## β-SrCN2 (R-3m), (11-20) surface, 3.9 Å film
SG4 results
remark: doubtful: it includes the strain energy of another functional's geometry
surface formation energy: 0.5 J/m²

## Au3AgZn4 (R-3m), neutral Zn vacancy (14-fold site), 32-atom cell
HSE06 hybrid DFT results
N(E) within ~0.4 eV of E<sub>F</sub>: 0.212 states/eV per atom

## rhombohedral Zr<sub>2</sub>Ti<sub>3</sub>C<sub>5</sub> (No. 166), neutral antisite Ti on the Zr sublattice, periodic cell with 40 atoms
DFT (PBEsol) results
N(E) within ~0.4 eV of E<sub>F</sub>: 0.169 states/eV per atom

## CrMn2Ga (P4/mmm)
vdW-DF2 results
remark: doubtful
N(E) within ~0.2 eV of E<sub>F</sub>: 1.284 states/eV per atom
average band velocity magnitude at E<sub>F</sub>: 1.893 10⁵ m/s
spin polarization near the Fermi level: -34.87 %
largest local spin magnetic moment μ<sub>spin</sub>: 2.508 μ_B

## monoclinic Pt<sub>5</sub>Ag<sub>3</sub> (No. 12)
optB86b-vdW results
N(E) within ~0.4 eV of E<sub>F</sub>: 0.941 states/eV per atom

## rhombohedral In<sub>3</sub>Ga<sub>2</sub>As<sub>2</sub>Sb<sub>3</sub> (No. 160), (11-20)-oriented surface, 6.6 Å slab
HISS results
ionization potential: 5.3 eV

## monoclinic LaY<sub>5</sub>As<sub>3</sub>P<sub>3</sub> (No. 8)
r2SCAN meta-GGA results
E<sub>form</sub>: -1.8 eV atom⁻¹

## rhombohedral perovskite BiAlO<sub>3</sub>, substitutional Nb on the Bi site, 1 of 8 replaced
r2SCAN meta-GGA results
remark: doubtful
largest local spin magnetic moment μ<sub>spin</sub>: 1.149 μ_B

## LaCoGe2 (Cmcm), (001) surface, 6.3 Å film
HSE06 hybrid DFT results
calculated band gap E<sub>g</sub>: 0.0 eV

## Hf<sub>2</sub>O, (001) surface slab, with a thickness of about 8 Å
r2SCAN meta-GGA results
WF: 3.3 eV

## tetragonal Ni<sub>4</sub>InSn<sub>6</sub> (No. 121), (001)-oriented surface, 14.1 Å slab
optB86b-vdW results
N(E) within ~0.2 eV of E<sub>F</sub>: 0.474 states/eV per atom

## Zr10Ga3Bi3 (P-62m), neutral Ga vacancy, 32-atom cell
GAM results
N(E) within ~0.4 eV of E<sub>F</sub>: 0.780 states/eV per atom

## trigonal Ba<sub>2</sub>Ca<sub>7</sub> (No. 162)
r2SCAN meta-GGA results
N(E) within ~0.4 eV of E<sub>F</sub>: 1.211 states/eV per atom

## MoO<sub>3</sub>-II (No. 11), substitutional Co on the Mo site, 1 of 8 replaced
HISS results
calculated largest energy gap near the Fermi level: 3.034 eV
calculated energy gap between occupied and unoccupied states: 3.034 eV
net spin magnetization integrated over the cell: 3 μ_B
largest local spin magnetic moment μ<sub>spin</sub>: 1.204 μ_B
lab value: undoped MoO3 (Pnma): band gap 2.9 eV (direct)

## O1-NiO<sub>2</sub> (No. 164), substitutional Ir on the Ni site, 1 of 9 replaced
r²SCAN+D3(BJ) results
calculated largest energy gap near the Fermi level: 0.218 eV
calculated energy gap between occupied and unoccupied states: 0.077 eV

## tetragonal Mg<sub>2</sub>LaPt<sub>2</sub> (No. 139), (100)-oriented surface, 10.2 Å slab
r2SCAN meta-GGA results
surface formation energy: 1.1 J/m²

## TiPt8, (100) film, about 8 Å thick, with Rh for the outermost Pt
r2SCAN meta-GGA results
calculated band gap E<sub>g</sub>: 0.0 eV

## tetragonal YFe<sub>2</sub>Ge<sub>2</sub> (No. 139), (100)-oriented surface, 3.9 Å slab
optB88-vdW results
remark: doubtful: it includes the strain energy of another functional's geometry
surface formation energy: 1.7 J/m²

## hexagonal Mg<sub>10</sub>Zn<sub>3</sub>Ga<sub>3</sub> (No. 189), neutral antisite Zn on the Ga sublattice, pure-element reservoirs, 32-atom supercell
PET-OMAD-S (machine-learned potential) results
energy of formation: 0.2 eV

## MgNi<sub>2</sub>In, (10-10) surface slab, film thickness ~11 Å, plane indexed on the ordered lattice, Ga replacing the outermost In atoms
DFT-LDA results
N(E) within ~0.2 eV of E<sub>F</sub>: 0.724 states/eV per atom

## Ga4Se3STe2 (Cm)
PET-MAD-S 1.6 (machine-learned potential) results
G<sub>H</sub>: 19.42 GPa
E<sub>Hill</sub>: 47.12 GPa
highest phonon frequency at q = 0 for the cell used in the calculation: 334.6 cm⁻¹
alloy formation enthalpy from the I41md parent compounds Ga<sub>2</sub>Se<sub>2</sub>Te and Ga<sub>2</sub>S<sub>2</sub>Te: 0.876 meV atom⁻¹
ν (Hill average): 0.213
longitudinal sound velocity v<sub>l</sub> (polycrystalline): 3.354 km/s

## tetragonal NbIr<sub>8</sub> (No. 139), (110)-oriented surface, 17.4 Å slab
HISS results
remark: doubtful: it includes the strain energy of another functional's geometry
surface formation energy: 3.4 J/m²

## trigonal BaYPt<sub>2</sub>P<sub>2</sub> (No. 164), neutral Y vacancy defect, pure-element reservoirs, 24-atom supercell
DFT (PBEsol) results
energy of formation: 5.3 eV

## cubic MgY<sub>3</sub>C (No. 221), neutral C vacancy defect, pure-element reservoirs, 40-atom supercell
r²SCAN+SOC results
energy of formation: 1.2 eV